DFT results

hybrid DFT (HSE06) run on mercury vanadium oxide HgV2O6 in Pbca finished: calculated minimum direct energy gap = 3.45 eV